DFT results

With r²SCAN+rVV10, we obtain for C12H22CaO14 (#5) a bulk over shear modulus of 1.97, a longitudinal sound speed of 4.91 km/s, a transverse sound speed of 2.70 km/s, a mean sound speed of 3.01 km/s, a Debye temperature of 447 K and a minimum lattice thermal conductivity of 1.4 W/(m K). Calculations on Nb2V4Ga3N3 (C2/c) with r2SCAN yield a mean Bader basin volume (Nb) of 14.4 Å³, a mean Bader basin volume (V) of 9.4 Å³, a mean Bader basin volume (Ga) of 16.9 Å³ and a mean Bader basin volume (N) of 9.8 Å³.